| Formula | Space group | Theory | Mean Bader charge on vanadium atoms [e] | Mean Bader charge on molybdenum atoms [e] | Mean Bader charge on indium atoms [e] | Mean Bader charge on carbon atoms [e] |
|---|---|---|---|---|---|---|
| monoclinic V₄Mo₂In₃C₃ | No. 15 | r²SCAN | 1.20 | 0.76 | -0.39 | -1.72 |